| compound | case | functional | remark | change in oxygen K-edge X-ray absorption onset energy from that of the same atom without the defect [eV] | E$_{centroid}$(with defect) − E$_{centroid}$(without defect) for the same atom's O K-edge absorption [eV] |
|---|---|---|---|---|---|
| amorphous InGaZnO$_{4}$ (a-InGaZnO$_{4}$) | O atom (neighbours In at 2.10 Å (which has 5 O), In at 2.12 Å (5 O), In at 2.13 Å (5 O); 2.85 Å from the defect) at an O vacancy (charge +2; the missing O was bonded to 1 In, 1 Ga and 1 Zn; nearest metals Zn at 2.3 Å, In at 2.6 Å, Ga at 2.7 Å, Zn at 3.2 Å and In at 3.4 Å) | r²SCAN with a full core hole | such values missed their lab check; a learned potential made the glass | 0.02 | 0.07 |